Calculated properties

Compound & Space group & Method & Heat of formation [eV/atom] \\
\hline
BaGaAl & #129 & r2SCAN meta-GGA & -0.47 \\